Simulation summary

1. near-interfacial V_O in model 2 of an amorphous HfO2/SiO2 bilayer, both layers amorphous, 0.3 angstroms inside the HfO2 (amorphous) from interface 1: HSE06 (remark: one site in one model; a metastable level; a lower structure may be missing; this method missed its lab check) (+2/+1) charge transition level above the VBM of amorphous HfO2 4.38 eV
2. H_i near the a-HfO2/a-Al2O3 interface, d = 2.7 Å from interface 1 into a-HfO2, bonding: 1 O (q = +1), 2 Hf (q = -1): TASK (remark: one site in one model; a metastable level in HSE06; includes a wider rearrangement of the stack; the H stays a proton, with its electrons on the stack's own atoms; its depth differs with its charge; the same calculation in HSE06 missed its lab check) (+1/0) charge transition level above the VBM of amorphous HfO2 4.66 eV